First-principles data

formula & symmetry & system & theory & remark & result \\
\hline
the gas-phase dissociation Pt(OH)2⁻ → Pt(OH)⁻ + OH & - & - & ωB97M-V//ωB97X-D3(BJ) & not checked against measurements & dissociation energy at 0 K 4.23 eV \\
Al2O3-on-silicon system with (001) substrate orientation & - & O atom (bonded to 1 Si at 1.68 Å and 2 Al at 1.91 to 1.99 Å; 1.8 Å from the defect's centre; 1.2 Å into the amorphous Al2O3 from the interface) at an O vacancy (charge 0; 0.2 Å into the amorphous Al2O3 from the interface) in a stack & HSE06 & one small model of the interface; includes a wider rearrangement of the stack & intrinsic-atomic-orbital (IAO) charge of O (ground state) -0.85 e \\
clean (110) surface of RuAl & - & C atom (bonded to H and 2 C, and to Ru of the surface; one of 2 alike) of intact adsorbed thiophene, coverage 1.00 per nm² & RPBE ΔSCF on r2SCAN+rVV10 geometries & its lab check passed, but had no case like this; at best metastable, as a reacted form is lower & core-level C 1s binding energy (from the Fermi level, calibrated to one measured line) 284.16 eV \\
silicon & - & platinum–aluminum defect pair (Pt_Si–Al_Si), charge 0, spin 1/2, about C1 symmetry, nucleus: Si with 4 Si at 2.34 to 2.35 Å, 6.12 Å from the atom with the most spin, mean of 2 alike & HSE06 & the isotropic part lacks core polarization & principal ²⁹Si hyperfine value (smallest in size) -15.3 MHz; principal ²⁹Si hyperfine value (middle in size) -16.2 MHz; principal ²⁹Si hyperfine value (largest in size) -30.5 MHz \\
(21-30)-plane 180° domain wall of wz-MgSe & - & an IDB* with a kink every 2½ cells, whose step moves those kinks & LDA on r2SCAN+rVV10 geometries & not checked against measurements & wall energy 93.1 mJ/m²; barrier for the whole wall to move one step 60.7 mJ/m² \\
4H-SiC & P63mc & F on C's site, on the quasi-cubic site of C, net spin 0 μB at charge +1 and 1 μB at charge 0 & HSE06 + one-dimensional multiphonon theory & from an extrapolated curve; near or past the s-wave limit, so it only shows fast capture; such values missed their lab check badly, and real capture can be far faster & direct multiphonon capture cross-section at 300 K (electron capture at charge +1) 4.4e-13 cm²; direct multiphonon capture cross-section at 150 K (electron capture at charge +1) 9.5e-13 cm²; direct multiphonon capture cross-section at 450 K (electron capture at charge +1) 2.7e-13 cm²; direct multiphonon capture coefficient at 300 K (electron capture at charge +1) 8.7e-06 cm³/s; activation energy of the capture cross-section near 300 K (electron capture at charge +1) -0.03 eV \\
O-site vacancy in a low-density amorphous InGaZnO4 model (4.75 g/cm³) & - & 168-atom sample no. 3 & HSE06 & a learned potential made the glass; not checked against measurements; the RPA puts such levels lower in energy & transition level below conduction band (+2/0, between each charge's most stable site) 0.17 eV \\
amorphous GaZnO_x (Ga/Zn = 5/1) & - & Ga atom (neighbours O at 1.85, 1.86, 1.91 and 1.92 Å; nearest metal Ga at 3.18 Å; 2.85 Å from the defect) at an O vacancy (charge +2; the missing O was bonded to 2 Ga and 1 Zn; nearest metals Ga at 2.0 Å, Zn at 2.4 Å, Ga at 2.9 Å, Ga at 3.0 Å and Ga at 3.1 Å) & r²SCAN & such values missed their lab check; a learned potential made the glass; includes a lasting rearrangement of the glass & quadrupole coupling C_Q of ⁷¹Ga 27.9 MHz; field-gradient asymmetry η 0.16 \\